DFT results

harmonic transition-state theory on RPBE//rev-vdW-DF2 predicts that the reaction Rh(hfac)(CO)* → Rh(hfac)* + CO* on Rh(100) (hfac: hexafluoroacetylacetonate) (remark: a bond is so stretched that an adsorbate may be little more than its pieces) has a log10 of the reverse reaction rate per site in s⁻¹ at unit coverages and 300 °C of 10.7.